compound	symmetry	system	method	remark	result
La<sub>3</sub>Cu<sub>4</sub>P<sub>4</sub>	No. 71	neutral v<sub>La</sub> (14-fold site), relative to the pure elements, supercell of 33 atoms	PBEsol	-	defect formation energy 3.4 eV
VWPd<sub>4</sub>	No. 123	(110) surface plane, 7.7 Å thick film	N12	-	density of states within about 0.2 eV of the Fermi level 1.027 states/eV per atom
Li<sub>6</sub>UO<sub>6</sub>	No. 166	(10-11) surface plane, 15.5 Å thick film	HSEsol	-	electron affinity 1.7 eV
B<sub>4</sub>PAs<sub>2</sub>Sb	No. 8	(010) surface plane, 8.5 Å thick film	TPSS	-	electron affinity 4.7 eV
Sc<sub>3</sub>NiZn<sub>2</sub>	No. 65	(010) surface plane, 6.9 Å thick film	HSE06	-	work function 4.0 eV
BeZnTe<sub>2</sub>	No. 8	(010) surface plane, 6.2 Å thick film	PBEsol	-	electron affinity 4.1 eV
BaMg<sub>2</sub>Sb<sub>2</sub>	No. 15	neutral Mg<sub>Sb</sub>, relative to the pure elements, supercell of 40 atoms	LDA	doubtful: it includes the strain energy of another functional's geometry	defect formation energy 3.2 eV
BaIrZnIn	No. 160	-	optB88-vdW	-	density of states within about 0.4 eV of the Fermi level 0.580 states/eV per atom
PtAg<sub>2</sub>Cu<sub>3</sub>	No. 47	-	r2SCAN	-	lattice constant a 2.739 Å; lattice constant b 3.768 Å; lattice constant c 8.223 Å; density 11.77 g/cm³; mean distance to the nearest neighbour 2.562 Å; shortest distance between two atoms 2.438 Å
MgZnO<sub>2</sub>	No. 156	Al<sub>Zn</sub>, 1 of 9 replaced	r2SCAN	-	substitution energy -2.4 eV
CdMg<sub>2</sub>HgS<sub>3</sub>Se	No. 38	-	HSE06	doubtful: it includes the strain energy of another functional's geometry	energy of mixing from CdHg3S3Se and CdMg3S3Se in the Amm2 structure 4.115 meV/atom
Hf<sub>2</sub>SnS<sub>4</sub>Se<sub>2</sub>	No. 8	neutral v<sub>Hf</sub> (site 2 of 2), relative to the pure elements, supercell of 27 atoms	PET-OMat-S+D3(BJ) (machine-learned potential)	-	defect formation energy 6.4 eV
ordered Ba0.5Sr0.5RhCoSn2	Imma	-	r²SCAN+rVV10	-	energy of formation -0.4 eV/atom
alpha-RhBi<sub>2</sub>	-	(010) surface plane, 13.6 Å thick film	WC	-	work function 4.2 eV
MoRuAl<sub>4</sub>	No. 65	-	vdW-DF-C09	doubtful: it includes the strain energy of another functional's geometry	energy of formation -0.3 eV/atom
4H(a)-TaSe<sub>2</sub>	-	Pt<sub>Ta</sub> (site 3 of 3), dopant: Pt, 25%	r²SCAN+D3(BJ)	-	density of states within about 0.4 eV of the Fermi level 0.605 states/eV per atom
NbSn<sub>2</sub>S<sub>4</sub>Se<sub>2</sub>	No. 12	-	optB88-vdW	-	calculated band gap 0.0 eV
Ag2FeSnSe4	Pmn21	Pb substituting for Sn, 1 in 4	r²SCAN+rVV10	-	net spin moment of the cell 0.004 μB; largest spin moment on one atom 3.493 μB
YTl<sub>2</sub>BiS<sub>4</sub>	No. 10	neutral Bi<sub>Tl</sub> (site 1 of 2), periodic cell with 32 atoms	LDA	-	calculated widest gap near the Fermi level 0.254 eV; calculated gap between filled and empty levels 0.000 eV
PtSSe	C2/m	sheet, 1 layer	LDA	-	electron affinity 4.7 eV
Cs<sub>5</sub>CuBi<sub>2</sub>	No. 166	-	HSE06	-	mean electron mass 0.17 m_e
RuPt<sub>2</sub>Ni<sub>2</sub>Al<sub>5</sub>	No. 99	Sn<sub>Al</sub> (site 2 of 5), dopant: Sn, 10%	HISS	-	density of states within about 0.4 eV of the Fermi level 0.242 states/eV per atom
Sc<sub>2</sub>RuZn<sub>4</sub>	No. 129	(100) surface plane, 13.4 Å thick film	r2SCAN	-	mean distance to the nearest neighbour 2.551 Å; distance between the film's outermost nuclei 12.82 Å; shortest distance between two atoms 2.456 Å
Be2Zn2STe3	P-4m2	In substituting for Be, 1 in 8	HSE06	-	calculated widest gap near the Fermi level 1.050 eV; calculated gap between filled and empty levels 0.000 eV